Crystal & Symmetry & System & Theory & Result \\
\hline
Ta₂WVS₈ & Imm2, orthorhombic & pressure: 1.5 GPa & LDA & average DOS within approximately ±0.4 eV of the Fermi level 0.561 states/eV per atom \\
CaPbCu4O6 & Pmm2 & - & r²SCAN & average DOS within approximately ±0.4 eV of the Fermi level 0.299 states/eV per atom \\
Magnéli phase Ti₉O₁₇ & - & - & WC & average DOS within approximately ±0.4 eV of the Fermi level 0.507 states/eV per atom \\
Nb6MoMn & Cmmm & - & r²SCAN & average DOS within approximately ±0.4 eV of the Fermi level 0.866 states/eV per atom; energy relative to the I4/mmm ordering -3.529 meV/atom \\